Calculated properties

According to r2SCAN, orthorhombic Mg4HfN4 (space group No. 55) has a mean atomic volume of 12.5 Å³ per atom.

According to r2SCAN, W3Sn2 (space group Pmma) has a volumetric mass density of 11.23 g cm⁻³, a decomposition energy ΔEd (compound minus competing phases) of 89 meV per atom, an E_coh per atom of 6.00 eV/atom and an electronic DOS g(EF) of 0.31 per eV per atom.

According to r2SCAN+rVV10, AuZn2Bi (space group P21/m) (no spin) has a mean atomic volume of 20.6 Å³ per atom.

At the r2SCAN+rVV10 level, monoclinic AlSCl7 (trichlorosulfonium tetrachloroaluminate) (space group No. 7) shows a volumetric mass density of 2.09 g cm⁻³, a decomposition energy ΔEd (compound minus competing phases) of -35 meV per atom and an E_coh per atom of 2.81 eV/atom.

At the r2SCAN+rVV10 level, RaRhCuH6 (space group P63/m) shows an E_form of -0.37 eV/atom.

According to r2SCAN, Rb3LuNb2O8 (space group P-3m1) has an E_form of -2.83 eV/atom.

At the HSE06 level, triclinic VOF (vanadium(III) oxyfluoride) (space group No. 1) shows a calculated minimum direct band gap of 2.39 eV, a volumetric mass density of 4.41 g cm⁻³ and a decomposition energy ΔEd (compound minus competing phases) of 56 meV per atom. Experimentally, VOF (rutile, P42/mnm) has a density of 4.41 g/cm³ (X-ray density, X-ray cell).

According to r2SCAN, rhombohedral Mg2InRuO6 (space group No. 146) has a B0 of 172 GPa.

At the HSE06 level, Hf2ON2 (space group R-3m) shows a net spin moment of 0.00 μB per atom.

According to HSE06, orthorhombic CsMn4AsS3 (space group No. 63) has an energy change from FM to the most stable non-FM ordering of -314.4 meV per magnetic atom.

At the r2SCAN+rVV10 level, monoclinic K2CdO(O2) (space group No. 9) shows a net spin moment of 0.00 μB per atom.

At the HSE06 level, trigonal NaTcPO5 (space group No. 150) shows a calculated VBM–CBM gap of 2.91 eV.